Compound; System; Method; (0/+1) donor level above the valence band [eV]; (0/+1) donor level below the conduction band [eV]
tetragonal As2O5; Mo-on-As substitution (MoAs), 4a position with (x, y, z) = (0.1, 0.1, 0); r2SCAN with HSE06 band edges; 2.67; 1.02